{"compound": "polar orthorhombic (Pca21) Hf0.5Zr0.5O2 with Ca on 6.25% of the cation sites and compensating vacancies on 3.12% of the O sites", "system": "(111) film at 0% biaxial strain, one quasi-random Hf15Zr15Ca2O62 cell", "method": "HSE06 on r²SCAN+rVV10 geometries", "remark": "not checked against measurements", "calculated band gap (counting any defect levels) [eV]": 5.1}
{"compound": "polar orthorhombic (Pca21) ZrO2 with Sr on 3.12% of the cation sites and W on 3.12% of the cation sites", "system": "stress-free, one quasi-random Zr30SrWO64 cell, uniform polarization reversal with oxygen crossing the cation planes, through Pbcm", "method": "HSE06 on r²SCAN+rVV10 geometries", "calculated band gap (at the transition state) [eV]": 3.9}
{"compound": "Pca2_1 Hf0.5Zr0.5O2:(Al,Gd) with 3.12% Al and 3.12% Gd on the cation sublattice and 1.56% charge-compensating V_O on the O sublattice", "system": "stress-free, one quasi-random Hf15Zr15AlGdO63 cell", "method": "HSE06 on r²SCAN+rVV10 geometries", "remark": "not checked against measurements; 4f levels left out", "calculated band gap (counting any defect levels) [eV]": 5.3}
{"compound": "Al-W co-doped Pbcn Hf0.5Zr0.5O2 (12.5 cat.% Al, 6.25 cat.% W)", "system": "stress-free, one quasi-random Hf13Zr13Al4W2O64 cell", "method": "HSE06 on r²SCAN+rVV10 geometries", "remark": "not checked against measurements", "calculated band gap (counting any defect levels) [eV]": 4.0}
{"compound": "Be/Zr co-substituted AlN in the layered hexagonal phase, kept flat, with cation-site fractions of 12.5% and 12.5%, respectively", "system": "stress-free, one quasi-random Al36Be6Zr6N48 cell", "method": "HSE06 on r²SCAN+rVV10 geometries", "remark": "this method missed its lab check", "calculated band gap (counting any defect levels) [eV]": 2.2}
{"compound": "O-deficient, Sr-doped monoclinic Hf0.5Zr0.5O2 (P21/c), 3.12% of cation sites holding Sr and 1.56% of O sites empty for charge neutrality", "system": "clamped to the polar phase's (111) plane at +3% biaxial strain, in its own lowest orientation, one quasi-random Zr16Hf15SrO63 cell", "method": "HSE06 on r²SCAN+rVV10 geometries", "remark": "not checked against measurements", "calculated band gap (counting any defect levels) [eV]": 5.2}
{"compound": "an NbOI2-type monolayer of NbOI2", "system": "at +4% strain along the halogen-bridged axis with the other axis held, relaxed from a polar start", "method": "r2SCAN", "remark": "not checked against measurements", "calculated band gap [eV]": 1.0}
{"compound": "polar orthorhombic (Pca21) HfO2 with Ti on 12.5% of the cation sites", "system": "(001) film at 0% biaxial strain, one quasi-random Hf28Ti4O64 cell, uniform polarization reversal with oxygen crossing the cation planes, through Pbcm", "method": "HSE06 on r²SCAN+rVV10 geometries", "calculated band gap (at the transition state) [eV]": 4.6}
{"compound": "antipolar orthorhombic (Pbca) ZrO2 with Ga on 6.25% of the cation sites and compensating vacancies on 1.56% of the O sites", "system": "clamped to the polar phase's (001) plane at +1% biaxial strain, in its own lowest orientation, one quasi-random Zr30Ga2O63 cell", "method": "PBEsol", "remark": "not checked against measurements", "calculated band gap (counting any defect levels) [eV]": 3.6}
{"compound": "InS monolayer with the GaSe structure on polar monolayer Ga2Se3 with the α-In2Se3 structure", "system": "1×1 on 1×1 cells, the polar layer strained to fit, the polar layer's dipole towards GaSe-type InS, which lies on its fourfold side", "method": "HSE06 on r²SCAN+rVV10 geometries", "remark": "not checked against measurements", "calculated band gap [eV]": 1.3}
{"compound": "wz-GaN with a cation-site In concentration of 16.7%", "system": "(0001) film at -2% biaxial strain, one quasi-random Ga40In8N48 cell, uniform polarization reversal through the layered hexagonal structure", "method": "HSE06 on r²SCAN+rVV10 geometries", "calculated band gap (at the transition state) [eV]": 2.7}
{"compound": "antipolar orthorhombic (Pbca) ZrO2 with Sn on 6.25% of the cation sites", "system": "clamped to the polar phase's (001) plane at -2% biaxial strain, in its own lowest orientation, one quasi-random Zr30Sn2O64 cell", "method": "r2SCAN", "remark": "not checked against measurements", "calculated band gap (counting any defect levels) [eV]": 4.1}
{"compound": "a parallel bilayer of MgBr2 on ZrSe2 in AbC BcA stacking", "system": "sites lettered from the bottom, anions in capitals, strained to a common lattice", "method": "HSE06 on r²SCAN+rVV10 geometries", "remark": "not checked against measurements", "calculated band gap [eV]": 1.2}
{"compound": "a (111) superlattice of rock-salt MgO and ZnO", "system": "2 and 2 cation planes in turn, stress-free, space group R-3m", "method": "DD-PBE0 on r²SCAN+rVV10 geometries", "remark": "not checked against measurements", "calculated band gap [eV]": 4.9}
{"compound": "antipolar orthorhombic (Pbca) ZrO2 with Al on 12.5% of the cation sites and compensating vacancies on 3.12% of the O sites, with the dopants clustered on neighbouring sites", "system": "stress-free, Zr28Al4O62 cell", "method": "HSE06 on r²SCAN+rVV10 geometries", "remark": "not checked against measurements", "calculated band gap (counting any defect levels) [eV]": 5.2}
{"compound": "a 4-layer stack of GaSe in AbbA CaaC AccA CaaC stacking", "system": "sites lettered from the bottom, anions in capitals", "method": "r²SCAN+rVV10", "remark": "not checked against measurements", "calculated band gap [eV]": 1.7}
{"compound": "polar orthorhombic (Pca21) Hf0.5Zr0.5O2 with Mg on 6.25% of the cation sites and compensating vacancies on 3.12% of the O sites", "system": "clamped to the polar phase's (111) plane at +2% biaxial strain, in its own lowest orientation, one quasi-random Hf15Zr15Mg2O62 cell", "method": "r²SCAN+rVV10", "remark": "not checked against measurements", "calculated band gap (counting any defect levels) [eV]": 4.3}
{"compound": "wz-Zn0.67Mg0.33O with a cation-site Ca concentration of 4.17%", "system": "stress-free, one quasi-random Zn30Mg16Ca2O48 cell, uniform polarization reversal through the layered hexagonal structure", "method": "HSE06 on r²SCAN+rVV10 geometries", "calculated band gap (at the transition state) [eV]": 3.4}
{"compound": "nitrogen-doped polar orthorhombic HfO2 (space group Pca2_1), N on 3.12% of anion sites, compensating V_O on 1.56% of O sites", "system": "(001) film at 0% biaxial strain, Hf32O61N2 cell, lowest unconstrained path found for polarization reversal in 32 formula units", "method": "HSE06 on r²SCAN+rVV10 geometries", "calculated band gap (at the transition state) [eV]": 4.9}